According to PBEsol, ordered Hf0.25Zr0.25Ti0.5O2 [P2, monoclinic] has an average distance from Zr to its 6 nearest neighbors of 2.072 Å and an average distance from Hf to its 6 nearest neighbors of 2.068 Å.